r2SCAN gives a 2D form of ordered TiTe1.5S0.5 (strained +3% along both in-plane axes) (remark: doubtful) a DOS within ~0.2 eV of E_F of 0.277 states/eV per atom.

r2SCAN predicts that Si5CGe4 (space group R3m, rhombohedral) ([1-100] axis strained uniaxially by +2%) has a DOS within ~0.2 eV of E_F of 0.042 states/eV per atom, an energy difference ΔE with respect to the unstrained lattice of 3.226 meV/atom and a uniaxial tensile stress (negative in compression) of 2.643 GPa.

r2SCAN predicts that WReS4 (space group P-6m2, hexagonal) (pressure: 6 GPa) has a DOS within ~0.2 eV of E_F of 0.540 states/eV per atom.

r2SCAN+rVV10 predicts that Au7GeSi (space group P3m1) has a DOS within ~0.2 eV of E_F of 0.312 states/eV per atom.

LAK predicts that CaAl2PbO6 (space group P4/mmm, tetragonal) (pressure: 1.5 GPa) has a DOS within ~0.2 eV of E_F of 0.537 states/eV per atom.

LDA gives Pb5C4Ge (space group P3m1) a DOS within ~0.2 eV of E_F of 0.222 states/eV per atom.

TPSS gives Ta2W3CN4 (space group P-6m2, hexagonal) (under biaxial strain of +2% in the (11-20) plane) a DOS within ~0.2 eV of E_F of 0.389 states/eV per atom.

RPBE predicts that AgGa (space group Cmmm, orthorhombic) has a DOS within ~0.2 eV of E_F of 0.264 states/eV per atom and a mean Fermi speed of 11.61 10⁵ m/s.

LDA gives NbN (space group P6_3mc, hexagonal) a DOS within ~0.2 eV of E_F of 0.297 states/eV per atom, a mean Fermi speed of 3.350 10⁵ m/s and an energy difference ΔE vs. the rock salt (B1) structure of 314.4 meV/atom.

PBE predicts that ordered HfGa0.5Al0.5 (space group Cmmm, orthorhombic) (under biaxial strain of +1% in the (010) plane) has a DOS within ~0.2 eV of E_F of 0.736 states/eV per atom, an energy difference ΔE with respect to the unstrained lattice of 1.653 meV/atom and an average in-plane stress (tensile positive) of 1.526 GPa.

PBE predicts that Pd2GeBi (space group Cm, monoclinic) ([100] axis strained uniaxially by +1%) has a DOS within ~0.2 eV of E_F of 0.356 states/eV per atom, an energy difference ΔE with respect to the unstrained lattice of 0.306 meV/atom and a uniaxial tensile stress (negative in compression) of 0.571 GPa.

LDA predicts that Ti3MoCN3 (space group Amm2, orthorhombic) (under biaxial strain of -1% in the (001) plane) has a DOS within ~0.2 eV of E_F of 0.329 states/eV per atom.

vdW-DF-C09 predicts that ordered Hf0.5Ti0.5Ge (space group Cmmm, orthorhombic) ([010] axis strained uniaxially by -1.5%) has a DOS within ~0.2 eV of E_F of 0.465 states/eV per atom, an energy difference ΔE with respect to the unstrained lattice of 1.442 meV/atom and a uniaxial tensile stress (negative in compression) of -1.658 GPa.

PBE+rVV10L predicts that Ag2Cu2PF (space group P4mm, tetragonal) (pressure: 10 GPa) has a DOS within ~0.2 eV of E_F of 0.231 states/eV per atom.

r2SCAN gives Ti6BSnSi (space group P-6, hexagonal) a DOS within ~0.2 eV of E_F of 0.544 states/eV per atom.

PBE gives a 2D form of Nb2CO2 (strained -1% along both in-plane axes) a DOS within ~0.2 eV of E_F of 0.207 states/eV per atom, an energy difference ΔE with respect to the unstrained lattice of 4.122 meV/atom and a mean in-plane stress (σ_xx + σ_yy)/2 (negative in compression) of -3.903 N/m.